First-principles data

When the (V_O + N) complex near the interface of an amorphous Al2O3 layer on ZnO(11-20) (0.5 Å into the a-Al2O3 from interface 1) is calculated with HISS (remark: one site in one model; the glass itself may hold the carrier; the defect moves or rebonds away from this site; includes a wider rearrangement of the stack; the same calculation in HSE06 missed its lab check), the trap energy ET − EV for the +5/+3 transition, with respect to the ZnO valence band is 0.81 eV.